When the (11-20) surface plane of rhombohedral ordered Sn0.5Ge0.5Se (space group R3m, no. 160) (4.1 Å film) is calculated with SevenNet-l3i5 (machine-learned potential), the surface energy is 0.13 J/m2.
When the (010) surface of Al3InP2Sb2 (space group Cm) (8.4 Å film) is calculated with DFT-PBE, the surface energy is 0.55 J/m2.
When the (110) surface plane of fluorite-type CuAl2 (space group Fm-3m, no. 225) (6.1 Å film) is calculated with DFT-PBEsol, the surface energy is 1.43 J/m2.
When the (010) surface of In2AlP2As (space group Cm) (6.2 Å film) is calculated with PBE+D3 (remark: doubtful: it includes the strain energy of another functional's geometry), the surface energy is 0.86 J/m2.
When the (110) surface plane of half-Heusler SnAuY (9.4 Å film) is calculated with SCAN (remark: doubtful: it includes the strain energy of another functional's geometry), the surface energy is 1.44 J/m2.
When the (11-20) surface plane of rhombohedral NiVF (space group R3m, no. 160) (6.6 Å film) is calculated with PET-OMAD-S (machine-learned potential), the surface energy is 1.48 J/m2.
When the (10-10) surface plane of trigonal ordered CuIn0.5Al0.5O2 (space group P-3m1, no. 164) (10.6 Å film) is calculated with MACE-MPA-0 (machine-learned potential), the surface energy is 0.43 J/m2.
When the (100) surface plane of tetragonal Zn2CdS3 (space group I-4m2, no. 119) (5.9 Å film) is calculated with PBE+U (remark: doubtful: it includes the strain energy of another functional's geometry), the surface energy is 0.44 J/m2.
When the (110) surface plane of D03 LaMg3 (5.3 Å film) is calculated with DFT-PBEsol, the surface energy is 0.85 J/m2.
When the (110) surface of AuIn2 (space group Fm-3m) (9.2 Å film) is calculated with PET-OMat-S (machine-learned potential), the surface energy is 0.50 J/m2.
When the (100) surface plane of monoclinic ordered CoGe0.5Si0.5 (space group P2_1, no. 4) (8.9 Å film) is calculated with DFT-PBEsol, the surface energy is 1.76 J/m2.
We ran DFT-PBE on the (010) surface plane of monoclinic In3PAsSb (space group Cm, no. 8) (6.6 Å film) and found that its surface energy is 0.47 J/m2.
We ran AM05 on the (110) surface plane of orthorhombic PtF4 (space group Fdd2, no. 43) (10.1 Å film) (remark: doubtful: it includes the strain energy of another functional's geometry) and found that its surface energy is 0.70 J/m2.
We ran DFT-PBEsol on the (010) surface plane of orthorhombic NiPtCo2Fe2 (space group Amm2, no. 38) (5.5 Å film) and found that its surface energy is 2.71 J/m2.
We ran vdW-DF-cx on the (11-20) surface plane of rhombohedral CdPbSSe (space group R3m, no. 160) (8.2 Å film) (remark: doubtful: it includes the strain energy of another functional's geometry) and found that its surface energy is 0.61 J/m2.
When the (001) surface plane of rock-salt AlN (8.1 Å film) is calculated with PET-OMat-S (machine-learned potential), the surface energy is 1.29 J/m2.